First-principles data

formula & symmetry & system & method & remark & result \\
\hline
baddeleyite-type HfO2 & - & Mg(Hf)–H(i) pair, charge -1, atom: Mg with 7 O at 2.07 to 2.50 Å and 1 H at 2.09 Å, part of the defect & r2SCAN & - & net Bader charge on Mg in the ground state 1.71 e \\
α-quartz SiO2 & P3221 & Mg on Si's site next to Mg on Si's site, charge -2, atom: Mg with 5 O at 1.85 to 2.26 Å, part of the defect & r2SCAN & - & net Bader charge on Mg in the ground state 1.68 e \\
Mg atom inserted into amorphous Al2O3 & - & q = 0, ensemble mean over amorphous models, lowest-energy site in each & r2SCAN & a learned potential made the glass; charge or spin leaves the guest in some cells & net atomic charge of Mg from Bader analysis 1.75 e; N↑ − N↓ 0 μB \\
4H-SiC & - & Mg(Si)–H(i) pair, 4H polytype, charge -1, on the Si site with 4 C at 1.88 to 1.89 Å, atom: Mg with 1 H at 1.73 Å and 4 C at 2.00 to 2.55 Å, part of the defect & r2SCAN & - & net Bader charge on Mg in the ground state 1.56 e \\
one Mg interstitial in porous carbon-doped oxide (SiCOH) with a methyl-to-Si ratio of 2/3 & - & q = +2, ensemble mean over amorphous models, lowest-energy site in each & r2SCAN & the glass is a bond-switching model & net atomic charge of Mg from Bader analysis 1.78 e; N↑ − N↓ 0 μB \\
GaN & P6_3mc, hexagonal & Mg replacing Ga at the I1 fault, (0001) plane,, defect charge of -1 & r2SCAN & - & Bader charge of Mg at the site nearest the fault plane 1.70 e; nearest-neighbour distance of Mg at the site closest to the fault plane 2.033 angstrom; Q_Bader(Mg), far from the fault 1.70 e; nearest-neighbor distance of Mg far from the fault 2.033 angstrom \\
Mg atom inserted into amorphous Ru37Ta37N26 & - & relaxation started from the biggest holes in the network, averaged over sites & r2SCAN & a learned potential made the glass & QTAIM charge of Mg at the equilibrium position 1.66 e; volume of the Bader basin of Mg at its resting site 4.9 Å3; atomic magnetic moment of Mg at a local energy minimum 0.0 μB; equilibrium distance between Mg and the closest atom 2.06 angstrom \\
Ta-site Mg in amorphous Ta50Si20N30 & - & sample mean, one value per site & r2SCAN & a learned potential made the glass & net atomic charge of Mg from Bader analysis 1.64 e; Bader atomic volume of Mg 5.2 Å3; Mg magnetic moment 0.0 μB; dNN of Mg 2.13 angstrom \\
MgO & Fm-3m, cubic & B(Mg)–H(i) pair, charge +2, atom: Mg with 6 O at 1.99 to 2.18 Å and 1 B at 2.42 Å, 2.4 Å from the defect & r2SCAN & - & net Bader charge on Mg in the ground state 1.66 e; defect-induced change in the Bader charge on magnesium -0.01 e \\
Al & Fm-3m, cubic & Mg substituting for Al at the (111) coherent twin boundary & r2SCAN (VASP) & - & Bader charge of Mg at the site nearest the fault plane 1.5 e; distance from Mg on the site closest to the fault plane to its nearest Al neighbor 2.852 angstrom; distance of the Mg atom from its nominal position when occupying the site nearest the fault plane 0.00 angstrom; Q_Bader(Mg), far from the fault 1.5 e; minimum Mg–Al distance far from the fault plane 2.848 angstrom; distance of the Mg atom from its ideal site in the bulk-like region far from the fault 0.00 angstrom \\
WC & P-6m2, hexagonal & Mg diffusion by exchange with a vacancy, substitutional on the W site, paired with V_W & r2SCAN & - & Bader atomic charge of magnesium in the transition-state configuration 1.64 e; magnetic moment of Mg at the transition state 0.0 μB; V_rel (saddle point) -0.4 Å3; closest Mg-C contact in the saddle-point configuration 2.11 angstrom; closest Mg-W contact in the saddle-point configuration 2.51 angstrom \\
Mg atom inserted into amorphous MgSiO3 & - & q = +2, ensemble mean over amorphous models, lowest-energy site in each & r2SCAN & a learned potential made the glass & net atomic charge of Mg from Bader analysis 1.77 e; N↑ − N↓ 0 μB \\